Simulation summary

Q: What does r2SCAN+rVV10 give for the reaction O-SiH2(NEt2)* + O → O-SiH2(NEtCHMe)* + OH (hydrogen abstraction by a radical; following O-H* + SiH2(NEt2)2 → O-SiH2(NEt2)* + HNEt2; the grafted Si is bonded to one O of the surface) on (101) surface of α-cristobalite SiO2 with 4.9 Q³ silanols per nm² (1.63 nm² surface cell)?
A: The pre-reaction HOMO level of the slab relative to E_vac is -6.23 eV, the E_LUMO of the slab vs. vacuum (before the step) is -1.05 eV, the ε_HOMO of the product slab relative to the vacuum level after removal of any volatile product is -3.84 eV and the slab LUMO energy relative to vacuum after the reaction step (any gaseous product removed) is -1.88 eV.